- GaSb, Mo at the Ga position: r²SCAN+rVV10 with HSE06 band edges (remark: an unsure finite-size correction; such peaks were too low in GaN) vertical emission energy for radiative electron capture by the +1 state 0.32 eV
- 4H-SiC (P63mc), Mo on Si's site, on the 2a site with 4 C neighbours at a mean 1.88 Å: r²SCAN with HSE06 band edges (remark: such peaks were too low in GaN) vertical emission energy for radiative electron capture by the +1 state 1.47 eV
- C-type Dy2O3, N in an interstitial position: r²SCAN with HSE06 band edges (remark: a lower state may be missing; such peaks were too low in GaN) E_em (radiative h⁺ capture, initial charge -1) 1.72 eV
- Si2ON2 (Cmc21), S on N's site: r²SCAN with HSE06 band edges (remark: such peaks were too low in GaN; this method missed its lab check on levels) E_em (radiative h⁺ capture, initial charge -1) 2.19 eV